Simulation summary

Crystal, Symmetry, Case, Theory, Remark, Result
In6Sr2Ge, P-3m1, -, MACE-MPA-0 (machine-learned potential), -, polycrystalline shear modulus in the Voigt-Reuss-Hill approximation 7.73 GPa; isotropic Young's modulus in the Voigt–Reuss–Hill (VRH) scheme 21.53 GPa; C11 41.56 GPa; C12 29.10 GPa; C13 28.92 GPa; C33 45.69 GPa
Pd5Pt2Cr3, P4/mmm, -, PBEsol+DMFT, -, maximum long-time d-shell magnetic moment in the paramagnetic phase 3.673 μ_B; largest instantaneous d-shell magnetic moment 3.882 μ_B
NiCs2TeO6, P-3m1, under an applied pressure of 12 GPa, HSE, -, calculated lowest direct bandgap 3.385 eV
Pb5GeSn4, R3m, -, GGA-PBEsol, -, electronic density of states near the Fermi level (within about 0.2 eV) 0.216 states/eV per atom
C6H3I2NSe3, P-1, "+3% [010] uniaxial strain, lateral dimensions fixed", HSE06+D3, "doubtful: the step to a band edge, which was taken from another method's bands, may not hold here", calculated lowest direct bandgap 1.009 eV
BiGaIr2Nb2, I-42d, -, HSE12s, -, C13 143.2 GPa; C33 278.6 GPa; C44 83.89 GPa; ν (Hill average) 0.320; isotropic aggregate V_P 4.895 km s⁻¹; polycrystalline transverse sound velocity 2.518 km s⁻¹
C2N2Se, Cmce, -, HISS, -, calculated VBM–CBM gap 5.48 eV
In3Cu4Ni4Pd, P3m1, under an applied pressure of 6 GPa, r2SCAN+rVV10, -, electronic density of states near the Fermi level (within about 0.4 eV) 0.482 states/eV per atom
PtNi2Ti, P4/mmm, -, GGA-PBEsol, "doubtful: the average over energy may be far from the value at the Fermi level itself, and can even change the other way", electronic density of states near the Fermi level (within about 0.2 eV) 0.331 states/eV per atom
RbCs3OI2, Immm, -, AM05, doubtful, hole effective mass (harmonic mean over directions) 1.011 m_0
SrPdSn4, Cmcm, on the lattice of CaPdSn4, r²SCAN, -, average nearest-neighbor distance ⟨d_NN⟩ 2.893 Å; Sr-site bond length averaged over the 17 nearest neighbours 3.660 Å
L12 AlPt3, -, biaxially strained by -0.8% in the (110) plane, LDA, -, calculated VBM–CBM gap 0.00 eV
Sn3SeTe2, P-3m1, [0001] axis strained uniaxially by +1%, LAK, -, calculated VBM–CBM gap 0.20 eV
Pt5Ti2Al7, Cmmm, on the lattice of Pt5Cu2Al7, BEEF-vdW, -, calculated VBM–CBM gap 0.00 eV
hexagonal Sb2Te, -, [11-20] axis strained uniaxially by +3%, r2SCAN+D3(BJ), -, average lateral strain -1.129 %
CoTeBr, P3m1, -, r²SCAN, -, calculated lowest direct bandgap 1.228 eV